Compound  Space group  System  Method  Remark  Result  experimental value
MgLuLi2  Fm-3m  -  PBE  -  electronic density of states near the Fermi level (within about 0.2 eV) 1.133 states/eV per atom; average Fermi velocity 3.069 10⁵ m/s  -
1T-SnSSe  -  freestanding sheet, 2-layer stack  PBE+D3(BJ)  -  cleavage energy 0.36 J/m²  -
Cd₃SeTe₂(11-20)  No. 156  4.6-Å-thick slab  PBE  -  average nearest-neighbor distance 2.702 angstrom; slab thickness between the outermost nuclei 2.974 angstrom; smallest interatomic separation 2.609 angstrom  -
MoW₃Ge₄Si₄  No. 107  In_{Si} (next to 5 Ge, 1 Mo and 4 W), 12.5% In doping  PBEsol  -  a 4.629 angstrom; unit-cell parameter c 16.20 angstrom; mean dopant–neighbour distance over the 10 closest atoms 2.746 angstrom; atomic volume change ΔΩ/Ω_0 2.551 %  -
chalcopyrite CuGaSe₂(110)  No. 122  7.9-Å-thick slab  WC  -  calculated band gap 1.23 eV  bulk CuGaSe2 (chalcopyrite, I-42d): band gap 1.68 eV
InSb₃Te₆  No. 8  freestanding sheet, 1 monolayer  LDA  doubtful  valence band maximum below the vacuum level 5.04 eV  -
Bi3SbSe3Te3  Cm  sheet, 2 layers  PBE+D3(BJ)  -  calculated band gap 0.45 eV  -
zinc-blende CuCl  F-43m  (110) surface, 5.6 Å film  LDA  doubtful: it includes the strain energy of another functional's geometry  E_surf 0.13 J/m²  -
copper lead oxide (CuPbO₂)  No. 99  freestanding sheet, 1 monolayer  rev-vdW-DF2  -  cleavage energy 0.48 J/m²  -
titanium nickel silicide (TiNiSi₄)  No. 166  Pd_{Ni}, substituted fraction x = 1/4  PBE  -  electronic density of states near the Fermi level (within about 0.4 eV) 0.363 states/eV per atom  -
In₅PAs₃Sb  No. 8  neutral V_{In} (site 4 of 5), cell size N_atoms = 30  PBE+D3  -  calculated gap between the highest occupied and lowest unoccupied levels 0.000 eV  -
MoGeSi(110)  No. 107  11.5-Å-thick slab  LDA  -  electronic density of states near the Fermi level (within about 0.2 eV) 0.532 states/eV per atom  -